Simulation summary

Task: estimate the HSE06 result for trivalent Ge center back-bonded to two Ge atoms and one O atom near the Ge(001)/HfO2 interface (0.4 Å into the Ge from interface 2, the lower (001) face of Ge against HfO2, total charge -1, reaction: Ge-H + H in a bond of the channel → bare Ge + H2) (remark: one path at one site in one model; the bonds that change differ from those named; may include a change elsewhere in the stack; not checked against measurements).
Answer: energy of the transition state relative to the neutral dangling bond alone, H2 in the gas and an electron at the conduction edge of Ge 1.20 eV